First-principles data

According to r2SCAN+rVV10, a hexagonal NbN(101̄0)/TiS₂(0001) junction (remark: this method failed a lab check: work of separation) has a work of separation of 0.47 J/m².